compound	symmetry	system	functional	result	measured
Hf2SSe2Te	P3m1	Br_Te center, 11.1% Br	r2SCAN+D3(BJ)	unit cell dimension a 3.762 Å; c-axis length 12.58 Å; avg. dopant–NN distance (3 neighbors) 2.792 Å; per-atom volume change ΔV/V0 -0.388 %	-
SnCuO2	P4mm	-	PBE+D3(BJ)	unit cell dimension a 3.864 Å; mass per unit volume 5.935 g/cm³; average distance from each atom to its closest neighbor 2.037 Å; mean layer spacing 4.014 Å	-
TiZrCN	R3m	Sn_Ti center, 14.3% Sn	r²SCAN	unit cell dimension a 3.195 Å; c-axis length 15.56 Å; avg. dopant–NN distance (6 neighbors) 2.261 Å; per-atom volume change ΔV/V0 2.025 %	-
TaMoN	P4/nmm	-	PBE	unit cell dimension a 3.091 Å; c-axis length 7.829 Å	a = 3.081, c = 7.8 Å (Z phase, filled θ-CuTi type)
AgCrSe2	R3m	Cu_Ag center, 1 in 7	r²SCAN	unit cell dimension a 3.730 Å; c-axis length 20.79 Å; avg. dopant–NN distance (4 neighbors) 2.547 Å; per-atom volume change ΔV/V0 -1.288 %	-
Sr2HfSnO6	I4/m	Ga_Sn center, 1 in 4	PBE	unit cell dimension a 5.760 Å; c-axis length 8.255 Å; avg. dopant–NN distance (6 neighbors) 2.037 Å; per-atom volume change ΔV/V0 -0.877 %	-
TaSn3Se8	P2/m	-	PBE+D3(BJ)	unit cell dimension a 5.989 Å; lattice parameter b 3.721 Å; c-axis length 13.49 Å; mass per unit volume 6.457 g/cm³; average distance from each atom to its closest neighbor 2.661 Å; lattice parameter β (conventional cell) 90.57 °	-
Mg2Ag	I4/mmm	Sn_Mg center, 1 in 18	r²SCAN	unit cell dimension a 3.331 Å; c-axis length 10.51 Å; avg. dopant–NN distance (14 neighbors) 3.194 Å; per-atom volume change ΔV/V0 1.049 %	-
NaAsF6	R-3	Li_Na center, 1 in 4	PBEsol	unit cell dimension a 5.310 Å; c-axis length 14.00 Å; avg. dopant–NN distance (6 neighbors) 2.162 Å; per-atom volume change ΔV/V0 -4.288 %	-
InGa2N3	R3	Al_In center (site 2 of 2), 1 in 4	PBE	unit cell dimension a 5.719 Å; c-axis length 16.10 Å; avg. dopant–NN distance (4 neighbors) 1.912 Å; per-atom volume change ΔV/V0 -3.578 %	-
GeP3	R-3m	-	PBEsol	unit cell dimension a 7.053 Å; c-axis length 9.501 Å	a = 6.989, c = 9.986 Å (SnP3 type, high-pressure phase, hexagonal axes)
CaBe2Ge2	P4/nmm	-	PBE	unit cell dimension a 4.033 Å; c-axis length 9.909 Å; mass per unit volume 4.191 g/cm³; average distance from each atom to its closest neighbor 2.500 Å; shortest nearest-neighbor distance 2.306 Å	a = 4.02, c = 9.92 Å (CaBe2Ge2 type, X-ray diffraction), density = 4.21 g/cm³ (CaBe2Ge2 type, X-ray diffraction)